Simulation summary

We ran rVV10 on KSnHI2 [#11] and found that its bulk modulus B0 is 13 GPa.
We ran DFT-PBEsol on Pd9AlIn2 [#71] and found that its bulk modulus B0 is 178 GPa.
We ran PET-MAD-S 1.6 (machine-learned potential) on Sn3GeRuP4 [#1] and found that its bulk modulus B0 is 91 GPa.
We ran DFT-PBEsol on YTiSb [#129] and found that its bulk modulus B0 is 94 GPa.
We ran DFT-HSE06 on K2AuAs [#63] and found that its bulk modulus B0 is 21 GPa.
When Rb6Au4BrCl [I4/mmm] is calculated with BEEF-vdW, the bulk modulus B0 is 12 GPa.
We ran DFT-PBEsol on SnGeSTe [#6] and found that its bulk modulus B0 is 37 GPa.
We ran DFT (LDA) on Cs2K2H3Br [#47] and found that its bulk modulus B0 is 15 GPa.